Calculated properties

| Crystal | Space group | System | Theory | Remark | Result |
|---|---|---|---|---|---|
| Zr3S2Te4 | R3 | - | DFT-LDA | - | DOS within ~0.4 eV of E$_F$ 0.291 states/eV per atom |
| ZrPd$_5$Zn$_4$ | P4/mmm | substitutional mercury on the zinc site (Hg$_\text{Zn}$) (site 2 of 2), 1 in 16 | r²SCAN-L | - | DOS within ~0.4 eV of E$_F$ 0.443 states/eV per atom |
| Zr$_3$InN$_2$ | P6$_3$/mmc | - | SG4 | - | DOS within ~0.4 eV of E$_F$ 0.495 states/eV per atom |
| LaHg2Tl | Fm-3m | - | PBEsol+D3(BJ) | - | DOS within ~0.4 eV of E$_F$ 0.461 states/eV per atom |
| Sr$_2$Pt$_3$PdSi$_4$ | P$\bar{4}$m2 | neutral silicon-site vacancy (V$_\text{Si}$) (site 1 of 3), 30-atom cell | SOGGA | - | DOS within ~0.4 eV of E$_F$ 0.528 states/eV per atom |
| TiV$_7$ | R$\bar{3}$m | neutral vanadium-on-titanium antisite, 32-atom cell | DFT (PBEsol) | - | DOS within ~0.4 eV of E$_F$ 1.664 states/eV per atom |
| Sr2Pd6Ga | C2/m | - | HISS | - | DOS within ~0.4 eV of E$_F$ 0.233 states/eV per atom |
| CsNaHgF$_6$ | P312 | neutral fluorine-site vacancy (V$_\text{F}$), 27-atom cell | DFT (r2SCAN) | - | DOS within ~0.4 eV of E$_F$ 0.537 states/eV per atom |
| MoAs | P3m1 | - | optPBE-vdW | - | DOS within ~0.4 eV of E$_F$ 0.489 states/eV per atom |
| NbRu3Al2 | P4/mmm | Ga substituting for Al, 1 in 8 | DFT (PBEsol) | - | DOS within ~0.4 eV of E$_F$ 0.474 states/eV per atom |
| Ti$_2$WCo | Cmmm | - | DFT (PBEsol) | - | DOS within ~0.4 eV of E$_F$ 0.896 states/eV per atom; VRH shear modulus G 68.16 GPa; isotropic Young's modulus in the Voigt–Reuss–Hill (VRH) scheme 183.4 GPa; largest on-site spin moment 0.000 Bohr magnetons; Poisson's ratio (Voigt–Reuss–Hill average) 0.346; longitudinal acoustic velocity (polycrystalline average) 5.391 km/s |
| ZrTiCSe | P63mc | neutral C vacancy, 32-atom cell | r²SCAN+SOC | - | DOS within ~0.4 eV of E$_F$ 0.420 states/eV per atom |
| Pd$_2$Au$_7$CuSn$_6$ | Pm | - | r²SCAN+SOC | - | DOS within ~0.4 eV of E$_F$ 0.329 states/eV per atom |
| Sc$_4$CoPd$_2$Zn | R$\bar{3}$m | - | r²SCAN+rVV10 | - | DOS within ~0.4 eV of E$_F$ 0.597 states/eV per atom |
| HfPdIn | P31m | substitutional lead on the indium site (Pb$_\text{In}$), 1 in 9 | OFR2 | - | DOS within ~0.4 eV of E$_F$ 0.481 states/eV per atom |
| TiCu6Al6 | C2/m | neutral Cu-on-Al antisite (site 1 of 3), 26-atom cell | DFT-LDA | - | DOS within ~0.4 eV of E$_F$ 0.359 states/eV per atom |
| TaWO$_4$ | Cm | - | DFT (r2SCAN) | doubtful: the average over energy may be far from the value at the Fermi level itself, and can even change the other way | DOS within ~0.4 eV of E$_F$ 0.369 states/eV per atom |
| L12 TaRh$_3$ | - | substitutional aluminum on the rhodium site (Al$_\text{Rh}$), 3.7% Al | WC | - | DOS within ~0.4 eV of E$_F$ 0.561 states/eV per atom |
| Hf$_3$Cu$_2$Zn$_3$ | P$\bar{6}$2m | - | DFT (r2SCAN) | - | DOS within ~0.4 eV of E$_F$ 0.733 states/eV per atom |
| Y7Rh3 | P63mc | neutral O interstitial, 40-atom cell | DFT (r2SCAN) | - | DOS within ~0.4 eV of E$_F$ 0.967 states/eV per atom |
| Y$_6$In$_2$CO | Fm$\bar{3}$m | - | DFT (r2SCAN) | - | DOS within ~0.4 eV of E$_F$ 0.400 states/eV per atom |
| Y$_3$Pt$_4$Ge$_4$ | C2/m | - | DFT (PBEsol) | - | DOS within ~0.4 eV of E$_F$ 0.396 states/eV per atom |
| LaPdIn$_4$ | P2$_1$/m | - | SG4 | - | DOS within ~0.4 eV of E$_F$ 0.382 states/eV per atom |
| NbPt$_2$ | Immm | - | DFT (r2SCAN) | - | DOS within ~0.4 eV of E$_F$ 0.527 states/eV per atom |